Compound & Case & Method & Remark & Result \\
\hline
amorphous Ga2O3 & O atom (bonded to 3 Ga at 1.85 to 1.90 Å), defect-free, quenched sample 5 & DFT-r2SCAN & such values missed their lab check; a learned potential made the glass & electric quadrupole coupling constant C_Q of the O-17 nucleus 6.15 MHz; quadrupolar asymmetry 0.12 \\
amorphous HfO2 with 6.7 OH per nm² & N atom (bonded to 2 C and Ta; one of 4 alike) of intact adsorbed Ta(NMe2)5, coverage 0.84 per nm² & r2SCAN on r2SCAN+rVV10 geometries & one small patch, and a learned potential made the glass; a bond of the surface opens & initial-state Bader charge of N (no core hole) -1.24 e; QTAIM charge of N in the presence of the core hole, including the hole's charge -1.18 e; Bader electrons gained by the adsorbate upon core-hole creation (overestimates the charge transfer) 0.11; highest minus lowest initial-state N 1s core-level shift (CLS) among like atoms 0.52 eV \\
bare CoSi2(111), ending in a Si-Co-Si trilayer & F atom (bonded to Si of the surface; one of 3 alike) of reacted ClF3 (split into Cl (on Si) and 3 × F (on Si)), coverage 0.91 per nm² & RPBE ΔSCF on r2SCAN+rVV10 geometries & not checked against measurements; other products may be lower & ΔE$_B$(F 1s) + Φ(adsorbate-free surface), relative to the average over 3 F bonded to Cl in gaseous ClF$_3$ -2.93 eV \\
third transition state in the aqueous cleavage of the Si-Si bond of SiH(SiH3)2-SiH3 (a cluster model of silicon) by F⁻ & 2 further explicit waters, etchant at 1 mol/L, associative path; at this point: Si-O forms and H transfer & B3LYP-D4/C-PCM & - & d(Si–Si) for the bond to the leaving group 4.302 angstrom; magnitude of the unstable-mode frequency 808 1/cm; interatomic distance r(Si-O) for the developing bond 2.178 angstrom; bond angle between the attacking and departing groups 43 deg \\